Task: estimate the RPBE result for AuAl2 (purple gold) [Fm-3m] (CaF2-type, under pure shear stress on (111) along [11-2]) (remark: not checked against measurements; in r2SCAN an instability sets in before the peak).
Answer: γ_eng at τ_peak 24.5 %